{"formula": "HfTaC2", "sg": "P4/nmm", "xc": "MACE-MPA-0 (machine-learned potential)", "energy of formation [eV/atom]": -0.86}
{"formula": "HfTa2Zr3GaBi2", "sg": "Amm2", "xc": "PBEsol", "energy of formation [eV/atom]": -0.28}
{"formula": "HfCl2Br2", "sg": "P2/c", "xc": "HSE06+D3(BJ)", "energy of formation [eV/atom]": -1.90}
{"formula": "RbNa4I5", "sg": "C2/m", "xc": "HSE06", "energy of formation [eV/atom]": -1.50}
{"formula": "ordered CaAl0.5Ga1.5B2O7", "sg": "R3", "xc": "MACE-MPA-0 (machine-learned potential)", "energy of formation [eV/atom]": -2.65}
{"formula": "Pb4S7O", "sg": "R3", "xc": "OFR2", "remark": "doubtful: it includes the strain energy of another functional's geometry", "energy of formation [eV/atom]": -0.36}
{"formula": "Ca4Cu", "sg": "P-421c", "xc": "LDA", "remark": "doubtful: it includes the strain energy of another functional's geometry", "energy of formation [eV/atom]": 0.06}
{"formula": "ordered MgSe0.5Te0.5", "sg": "P4/mmm", "xc": "r²SCAN+SOC", "remark": "doubtful: it includes the strain energy of another functional's geometry", "energy of formation [eV/atom]": -1.16}
{"formula": "Na2TcI6", "sg": "R-3", "xc": "MACE-MPA-0 (machine-learned potential)", "remark": "doubtful: it includes the strain energy of another functional's geometry", "energy of formation [eV/atom]": -0.74}
{"formula": "BaSrAl2Nb2O10", "sg": "C2", "xc": "HSE06", "energy of formation [eV/atom]": -3.09}
{"formula": "ordered ZnP0.5As1.5", "sg": "Cmc21", "xc": "r²SCAN", "energy of formation [eV/atom]": -0.15}
{"formula": "TaPt8", "sg": "I4/mmm", "xc": "PBEsol", "energy of formation [eV/atom]": -0.42}
{"formula": "AuAgSn2", "sg": "P21/m", "xc": "PBEsol", "energy of formation [eV/atom]": -0.10}
{"formula": "HfZrTi3N5", "sg": "I4mm", "xc": "BEEF-vdW", "remark": "doubtful: it includes the strain energy of another functional's geometry", "energy of formation [eV/atom]": -1.63}
{"formula": "Mo4AsP7", "sg": "P1", "xc": "LDA", "remark": "doubtful: it includes the strain energy of another functional's geometry", "energy of formation [eV/atom]": -0.59}
{"formula": "Ni5AlSe2", "sg": "I4/mmm", "xc": "HSE06+D3(BJ)", "remark": "doubtful: it includes the strain energy of another functional's geometry", "energy of formation [eV/atom]": -0.43}